DFT results

Compound & Functional & Remark & Hole barrier [eV] \\
\hline
largely disordered IrLu/a-Al₂O₃ gate stack, interfacial oxygen 2 nm⁻² & r2SCAN with HSE06 band edges & a learned potential made the glass; doubtful & 4.666 \\